First-principles data

SrPb2Sn3O6, sheet | PET-OMat-S (machine-learned potential) (remark: doubtful: the cell and its end members may not have kept one structure) | ΔE_mix vs. isostructural 2D PbSnO2 and 2D SrSnO2: -16.73 meV atom⁻¹